DFT results

Calculations on orthorhombic Ti3Ge7O20 [Cmmm] with DFT-r2SCAN yield a static relative permittivity of 24.

With DFT-r2SCAN, we obtain for β-germanium nitride [P63/m] a clamped-ion permittivity ε∞ computed with the r2SCAN functional of 4.77.